DFT results

r2SCAN + spin-orbit coupling gives positive charge carriers (holes) in indium metaphosphate [Cc, monoclinic] (remark: The holes are so heavy that they may hop rather than move in bands, which the calculation assumes) a thermopower at 600 K for a doping level of 1e+18 cm⁻³ of 800 uV/K, a thermopower at 600 K for a doping level of 1e+19 cm⁻³ of 602 uV/K, a thermopower at 600 K for a doping level of 1e+20 cm⁻³ of 404 uV/K and a thermopower at 600 K for a doping level of 1e+21 cm⁻³ of 207 uV/K. r2SCAN+rVV10 predicts that nickel perchlorate [R3̄, rhombohedral] has an avg. on-site spring constant k of Ni of 187 N/m, an avg. on-site spring constant k of Cl of 1298 N/m and an avg. on-site spring constant k of O of 355 N/m. r2SCAN+rVV10 and r2SCAN predicts that Ba(OH)I·4H₂O [P1̄, triclinic] has a frequency of the strongest IR mode of 2742 cm^-1, an IIR of the strongest band of 4321 km/mol, a total intensity of the IR-active modes of 18550 km/mol and a wavenumber of the highest-lying longitudinal polar phonon of 3699 cm^-1. r2SCAN and r2SCAN+rVV10 predicts that the lithium bismuth oxide LiBiO₂ [Ibam, orthorhombic] (remark: has imaginary modes) has an ion-clamped dielectric constant of 5.00, a RI of 2.24, an optical anisotropy Δn of 0.388, a sub-bandgap reflectance of 0.146, an electronic polarizability of 7.64 Å³ per formula unit and a wavenumber of the highest-lying longitudinal polar phonon of 742 cm^-1. r2SCAN predicts that the copper scandium selenide CuScSe₂ [C2/m, monoclinic] (300 K) has a lattice thermal conductivity along the a axis within a single 100 nm grain of 1.6 W/mK, a b-axis lattice thermal conductivity of a single 100 nm grain of 2.6 W/mK and a κL ∥ c (within one 100 nm grain) of 1.8 W/mK. r2SCAN gives K₂(HCO₃)F·H₂O [P2₁/m, monoclinic] a phonon cut-off frequency ν_max of 3523 cm^-1, a highest zone-center longitudinal optical phonon frequency of 3523 cm^-1, a mean phonon frequency of 762 cm^-1, a Debye temperature from the mean lattice vibrational frequency of 1462 K, a largest phonon band gap of 1165 cm^-1 and a zero-point vibrational energy (ZPVE) of 141.7 meV per atom. HSE06 + spin-orbit coupling predicts that the bismuth indium sulfide BiInS [C2/m, monoclinic] has a Seebeck coefficient at zero doping and 300 K with 1/τ(E) ∝ DOS(E) of -566 uV/K, a Seebeck coefficient at zero doping and 600 K with 1/τ(E) ∝ DOS(E) of -308 uV/K and a Seebeck coefficient at zero doping and 900 K with 1/τ(E) ∝ DOS(E) of -209 uV/K. r2SCAN gives the lithium niobium oxide LiNb₂O₅ [Cmcm, orthorhombic] a square root of the a-axis mean-square displacement of Li at 298 K of 0.178 angstrom, a Li rms displacement from equilibrium along b, ⟨u_b²⟩^(1/2), at 298 K of 0.117 angstrom, a root-mean-square displacement of lithium along the c axis at 298 K of 0.112 angstrom, a square root of the a-axis mean-square displacement of Nb at 298 K of 0.059 angstrom, a Nb rms displacement from equilibrium along b, ⟨u_b²⟩^(1/2), at 298 K of 0.068 angstrom and a root-mean-square displacement of niobium along the c axis at 298 K of 0.065 angstrom. r2SCAN predicts that olivine-type Mg2SiS4 [Pnma] has a wavenumber of the highest-lying longitudinal polar phonon of 594 cm^-1. r2SCAN gives Sr6Bi2O11 [P1] a frequency of the strongest IR mode of 281 cm^-1, an IIR of the strongest band of 1595 km/mol, a total intensity of the IR-active modes of 11129 km/mol and a wavenumber of the highest-lying longitudinal polar phonon of 641 cm^-1. HSE06 + spin-orbit coupling predicts that positive charge carriers (holes) in hafnium tin oxide HfSnO₄ [Cmmm, orthorhombic] has a thermopower at 300 K for a doping level of 1e+18 cm⁻³ of 562 uV/K, a thermopower at 300 K for a doping level of 1e+19 cm⁻³ of 365 uV/K, a thermopower at 300 K for a doping level of 1e+20 cm⁻³ of 178 uV/K and a thermopower at 300 K for a doping level of 1e+21 cm⁻³ of 55 uV/K. r2SCAN gives Ca3InN3 [Cmcm] (at 300 K) an ω at 50% κph accumulation (100 nm grains) of 80 cm^-1 and an ω at 90% κph accumulation (100 nm grains) of 286 cm^-1.